Formula & Space group & Case & Theory & net magnetization [μB per atom] \\
\hline
Co3 Ni1 & R-3m, #166 & ε_biax = +3% in the (0001) plane & LDA+SOC & 1.36 \\